Computed values

Crystal & System & Functional & Result \\
\hline
Ni(CH3CH(CH3)NCHCNCH(CH3)CH3)(iPr-dad) adsorbed on Si-terminated NiSi2(111) & iPr-dad: 1,4-diisopropyl-1,4-diazabutadiene & rev-vdW-DF2 & d(Ni_ads–Si_surf), shortest 2.16 angstrom; minimum Ni-Ni bond length between adsorbate and surface 2.64 angstrom; d(N_ads–Si_surf), shortest 1.76 angstrom; d(C_ads–Si_surf), shortest 1.95 angstrom; d(C_ads–Ni_surf), shortest 2.12 angstrom; maximum C-C bond length within the adsorbate 1.53 angstrom \\
Ni(Me-amd)2 adsorbed on Ni-terminated δ-Ni2Si(100) (axes b < a < c) & Me-amd: N,N'-dimethylacetamidinate & rev-vdW-DF2 & d(Ni_ads–Si_surf), shortest 2.19 angstrom; minimum Ni-Ni bond length between adsorbate and surface 2.44 angstrom; d(N_ads–Ni_surf), shortest 1.94 angstrom; max. C-N bond length (adsorbate) 1.47 angstrom; d_C–C of the adsorbed species 1.50 angstrom; max. Ni-N bond length (adsorbate) 1.95 angstrom \\
NiCp adsorbed on Ni/Si-terminated NiSi(111) & - & rev-vdW-DF2 & d(Ni_ads–Si_surf), shortest 2.29 angstrom; minimum Ni-Ni bond length between adsorbate and surface 2.62 angstrom; max. Ni-C bond length (adsorbate) 2.16 angstrom; maximum C-C bond length within the adsorbate 1.44 angstrom \\